First-principles data

[optB88-vdW//rev-vdW-DF2] reaction Mo(CH2CHCH2)Cp(CO)2* + O* → Mo(CH2CHCH)Cp(CO)2* + OH* on Mo(110) precovered with 4.6 O per nm², 1.75 nm² cell (remark: the same calculation in rev-vdW-DF2 missed its lab check on clean surfaces' barriers): ΔE‡ from the separately adsorbed reactants = 1.65 eV